First-principles data

PBEsol predicts that Sc3InN4 (C2/c) has an energy relative to the C2/m order with 42% unlike pairs of -0.424 meV/atom.
r2SCAN predicts that InY3N4 (C2/c) has an energy relative to the C2/m order with 42% unlike pairs of -0.442 meV/atom.